Simulation summary

Lu-doped wurtzite GaN with Lu on 33.3% of cation sites, zero stress, one Ga32Lu16N48 special quasirandom structure (SQS) / DFT-HSE06 (remark: the same calculation in r2SCAN+rVV10 missed its lab check) / ordinary component of the high-frequency dielectric tensor, E ⊥ c 5.41 / extraordinary component of the high-frequency dielectric tensor, E ∥ c 5.54
Ga-doped wurtzite Al0.75Sc0.25N with Ga on 8.33% of cation sites, (0001) film, biaxial strain ε = -2%, one quasi-random cation arrangement in an Al32Sc12Ga4N48 cell / r²SCAN+rVV10 (remark: this method missed its lab check) / ordinary component of the high-frequency dielectric tensor, E ⊥ c 4.86 / extraordinary component of the high-frequency dielectric tensor, E ∥ c 5.06
Y-doped wurtzite Al0.67Sc0.33N with Y on 16.7% of cation sites, (0001) film, biaxial strain ε = -1%, one quasi-random cation arrangement in an Al24Sc16Y8N48 cell / DFT-r2SCAN (remark: the same calculation in r2SCAN+rVV10 missed its lab check) / ordinary component of the high-frequency dielectric tensor, E ⊥ c 5.36 / extraordinary component of the high-frequency dielectric tensor, E ∥ c 5.53
wurtzite GaN with Zn on 12.5% of the cation sites and Zr on 12.5% of the cation sites, stress-free, one quasi-random Ga36Zn6Zr6N48 cell / DFT-PBEsol (remark: the same calculation in r2SCAN+rVV10 missed its lab check) / ordinary component of the high-frequency dielectric tensor, E ⊥ c 6.50 / extraordinary component of the high-frequency dielectric tensor, E ∥ c 6.79
wurtzite AlN co-doped with Li (8.33% of cation sites) and Ta (8.33% of cation sites), zero stress, one Al40Li4Ta4N48 special quasirandom structure (SQS) / DFT-HSE06 (remark: the same calculation in r2SCAN+rVV10 missed its lab check) / ordinary component of the high-frequency dielectric tensor, E ⊥ c 4.53 / extraordinary component of the high-frequency dielectric tensor, E ∥ c 4.88
wurtzite AlN with Ca on 16.7% of the cation sites and Si on 16.7% of the cation sites, (0001) film at +1% biaxial strain, one quasi-random Al32Ca8Si8N48 cell / DFT-r2SCAN (remark: the same calculation in r2SCAN+rVV10 missed its lab check) / ordinary component of the high-frequency dielectric tensor, E ⊥ c 4.50 / extraordinary component of the high-frequency dielectric tensor, E ∥ c 4.58
wurtzite Al0.75Sc0.25N with Si on 6.25% of the cation sites and compensating vacancies on 2.08% of the cation sites, (0001) film at -1% biaxial strain, one quasi-random Al32Sc12Si3N48 cell / DFT-r2SCAN (remark: the same calculation in r2SCAN+rVV10 missed its lab check) / ordinary component of the high-frequency dielectric tensor, E ⊥ c 4.77 / extraordinary component of the high-frequency dielectric tensor, E ∥ c 4.99
wurtzite GaN with Gd on 33.3% of the cation sites, (0001) film at 0% biaxial strain, one quasi-random Ga32Gd16N48 cell / DFT (LDA) (remark: the same calculation in r2SCAN+rVV10 missed its lab check) / ordinary component of the high-frequency dielectric tensor, E ⊥ c 6.75 / extraordinary component of the high-frequency dielectric tensor, E ∥ c 6.77
La-doped wurtzite AlN with La on 33.3% of cation sites, (0001) film, biaxial strain ε = -1%, one quasi-random cation arrangement in an Al32La16N48 cell / r²SCAN+rVV10 (remark: this method missed its lab check) / ordinary component of the high-frequency dielectric tensor, E ⊥ c 6.04 / extraordinary component of the high-frequency dielectric tensor, E ∥ c 6.04
Y-doped wurtzite Al0.75Sc0.25N with Y on 8.33% of cation sites, (0001) film, biaxial strain ε = 0%, one quasi-random cation arrangement in an Al32Sc12Y4N48 cell / DFT (LDA) (remark: the same calculation in r2SCAN+rVV10 missed its lab check) / ordinary component of the high-frequency dielectric tensor, E ⊥ c 5.44 / extraordinary component of the high-frequency dielectric tensor, E ∥ c 5.68
wurtzite AlN co-doped with Mg (25% of cation sites) and Ta (12.5% of cation sites), (0001) film, biaxial strain ε = -3%, one quasi-random cation arrangement in an Al30Mg12Ta6N48 cell / DFT-r2SCAN (remark: the same calculation in r2SCAN+rVV10 missed its lab check) / ordinary component of the high-frequency dielectric tensor, E ⊥ c 4.72 / extraordinary component of the high-frequency dielectric tensor, E ∥ c 5.06
wurtzite AlN with Mg on 16.7% of the cation sites and Zr on 16.7% of the cation sites, (0001) film at -3% biaxial strain, one quasi-random Al32Mg8Zr8N48 cell / DFT-r2SCAN (remark: the same calculation in r2SCAN+rVV10 missed its lab check) / ordinary component of the high-frequency dielectric tensor, E ⊥ c 4.91 / extraordinary component of the high-frequency dielectric tensor, E ∥ c 5.12
wurtzite AlN with Li on 8.33% of the cation sites and Hf on 16.7% of the cation sites, stress-free, one quasi-random Al36Hf8Li4N48 cell / r²SCAN+rVV10 (remark: this method missed its lab check) / ordinary component of the high-frequency dielectric tensor, E ⊥ c 4.77 / extraordinary component of the high-frequency dielectric tensor, E ∥ c 4.99
wurtzite AlN:La with 16.7% cation substitution and La columns running along the c axis, unstrained Al40La8N48 supercell / r²SCAN+rVV10 (remark: this method missed its lab check) / ordinary component of the high-frequency dielectric tensor, E ⊥ c 5.13 / extraordinary component of the high-frequency dielectric tensor, E ∥ c 5.07
La-doped wurtzite Al0.83Sc0.17N with La on 8.33% of cation sites, zero stress, one Al36Sc8La4N48 special quasirandom structure (SQS) / r²SCAN+rVV10 (remark: this method missed its lab check) / ordinary component of the high-frequency dielectric tensor, E ⊥ c 5.09 / extraordinary component of the high-frequency dielectric tensor, E ∥ c 5.24
wurtzite Al0.67Sc0.33N with Y on 12.5% of the cation sites, stress-free, one quasi-random Al26Sc16Y6N48 cell / DFT-PBEsol (remark: the same calculation in r2SCAN+rVV10 missed its lab check) / ordinary component of the high-frequency dielectric tensor, E ⊥ c 5.79 / extraordinary component of the high-frequency dielectric tensor, E ∥ c 6.09